Computed values

formula  space group  system  theory  remark  result
the gas-phase reaction MnCp(CO)2(thf) → MnCp(CO)2 + THF  -  thf: tetrahydrofuran  PBE0-D3(BJ)  -  R(Mn-O_LG) in the reactant, LG = leaving group 2.079 angstrom; total Wiberg-Mayer bond order to the leaving ligand 0.25; relaxed stretching force constant of the bond being broken 108 N/m; Σq_Bader over the atoms of the leaving ligand, reactant state 0.06 e; bond snapping energy (electronic, unrelaxed fragments) 121 kJ mol⁻¹
a-SiO2 with 4.1 surface OH sites per nm²  -  band of the O-H stretch of hydrogen-bonded OH bonded to Si (the higher in wavenumber of 2 such; one mode per cell) at the reacting site before the step O-SiHCl2* + H2O → O-SiHCl(OH)* + HCl (earlier: SiHCl3 binds at O-H and loses Cl as HCl), 1.5 nm² supercell  DFT (PBEsol)  not checked against measurements; one small patch, and a learned potential made the glass; rough, from few k-points  IR band intensity per simulation cell (sum over both field directions parallel to the surface) 820 km/mol
anatase TiO2  -  (100) film at -2% biaxial strain, space group Imma  DFT (PBEsol)  not checked against measurements  strain energy with respect to the stress-free structure 27.2 meV per formula unit; mean in-plane stress (positive for tension) -6.8 GPa
W  Im-3m, No. 229  H bound to a monovacancy, H in 5-fold W coordination  DFT (r2SCAN)  it has a very soft mode at the vacancy, so its vibrations are rough  H LVM energy (lowest of 3 modes, fixed host) 29 meV; second-lowest of the three local vibrational mode energies of H (host atoms fixed) 29 meV; highest vibrational mode energy ħω of H (host atoms fixed) 182 meV
one Bi atom on free-standing monolayer h-BN with a four-atom hole (one N and its three neighbours) whose 6 rim atoms each carry one H  -  -  HSE06+rVV10 on r²SCAN+rVV10 geometries  not checked against measurements; assumes that the spin changes freely  activation energy for penetration of the sheet from the site where it lands 2.66 eV
monoclinic HfO2  P21/c, No. 14  Cr_Hf center, charge 0, spin 1, about C1 symmetry, nucleus: Hf with 7 O at 2.05 to 2.26 Å, 3.28 Å from the atom with the most spin  PBEsol on HSE06 geometries  -  site spin magnetisation (Voronoi-cell integration) 0.007 electrons
4H-SiC  -  Mn_Si center, most stable configuration of each charge state  hybrid DFT (HSE06)  not checked against measurements  lowest principal value of the force dipole tensor at defect charge q = +1, Fermi level at the top of the valence band (positive when it dilates the crystal) -1.0 eV; middle eigenvalue of the elastic dipole tensor, charge state +1, EF at the valence band maximum (positive for lattice expansion) 3.4 eV; most positive principal value of the elastic dipole tensor for charge state +1, Fermi level pinned at the VBM (positive for an expansive defect) 3.4 eV
H interstitial in low-density amorphous InGaZnO4 (5.53 g/cm³)  -  S2 (168-atom structural model)  HISS  a learned potential made the glass; not checked against measurements  conduction band minimum minus the (+1/-1) transition level from the lowest formation energy over sites in each charge state (only the hydride included for -1) -0.53 eV; Ec − E(+1/-1), lowest-energy site for each charge state -0.32 eV